Computed values

- CdHF (Fmmm): r²SCAN+rVV10 V/N 13.8 Å³/atom
- Co6ZnAs4 (P-6m2): r²SCAN Fermi-level density of states 0.41 per eV per atom